Ni-Zn-Ga compound NiZnGa (space group No. 131), iron at the nickel position, 25% Fe doping | HSE06 hybrid DFT | density of states within about 0.4 eV of the Fermi energy: 0.268 states/eV per atom
Ag-Cu-Sn compound AgCu$_2$Sn$_4$ (space group No. 166), (10-11) facet, film 3.7 angstroms in thickness | SOGGA (remark: doubtful) | density of states within about 0.2 eV of the Fermi energy: 0.483 states/eV per atom
LiCa2NTe (space group P4/mmm), neutral Te vacancy, 30-atom cell, from the pure elements | PET-OMat-S (machine-learned potential) | ΔE$_f$: 3.90 eV
strontium arsenide (SrAs) (space group No. 187), lead at the arsenic position, 12.5% Pb doping | HSE06 hybrid DFT | calculated widest band gap in the vicinity of the Fermi level: 0.245 eV | calculated HOMO-LUMO energy gap ΔE$_{HL}$: 0.000 eV
C$_2$N$_3$Nb$_2$Ta$_3$ (space group No. 156), ruthenium at the tantalum position (site 1 of 3), 1/12 substitution | DFT-LDA (remark: doubtful: it includes the strain energy of another functional's geometry) | substitution energy: 1.37 eV
FeCr2Se4 (space group C2/m) | HSEsol | maximum site-projected spin moment: 3.561 μ_B [measured: ordered moment = 3.4 μB (monoclinic, for Fe, neutron diffraction)]
Ba2SrRuO5 (space group Immm) | DFT (PBEsol) (remark: doubtful: the cell and its end members may not have kept one structure) | alloy formation enthalpy from the Immm parent compounds Ba$_3$RuO$_5$ and Sr$_3$RuO$_5$: 51.47 meV atom⁻¹
ordered Sn$_{0.25}$Ge$_{0.125}$Si$_{0.625}$ (space group No. 156), neutral silicon self-interstitial, 64-atom host supercell | r²SCAN-L | calculated HOMO-LUMO energy gap ΔE$_{HL}$: 0.000 eV
LaNiO6At (space group P312), neutral O interstitial, 27-atom cell | r2SCAN meta-GGA | displacement d$_{max}$ of the most displaced host atom: 0.347 Å
Ti2Pt3S5Se5 (space group Cm), sheet, 1 layer | HSE06+D3(BJ) | calculated minimum direct band gap: 1.340 eV
lithium yttrium lutetium sulfide (Li$_2$YLuS$_4$) (space group No. 119) | optB88-vdW | Hill shear modulus: 41.66 GPa | VRH Young's modulus: 101.3 GPa | maximum zone-centre vibrational frequency of the computational cell: 301.6 cm⁻¹ | Poisson's ratio from the Hill-averaged bulk and shear moduli: 0.215 | isotropic aggregate V$_P$: 5.224 km s⁻¹ | aggregate shear-wave velocity V$_S$: 3.146 km s⁻¹
yttrium scandium indium nitride (YScInN$_3$) (space group No. 129), neutral vacant nitrogen site (next to 1 In and 5 Y), 48-atom host supercell | r2SCAN meta-GGA (remark: doubtful: the moment doesn't fit the electron count, so bands are partly filled on this k-mesh) | calculated widest band gap in the vicinity of the Fermi level: 0.427 eV | calculated HOMO-LUMO energy gap ΔE$_{HL}$: 0.000 eV